* H-adsorbed Ir(111) (θ = 15.7 H/nm², initially adsorbate-free surface), reaction 1/2 H2(g) → H(surface), 0.76 nm² cell: r2SCAN+rVV10 (remark: this method missed its lab check) mean energy change of the reaction on going from zero to this coverage -0.56 eV, interval-averaged reaction energy (coverage from 11.8/nm² to the current coverage) -0.53 eV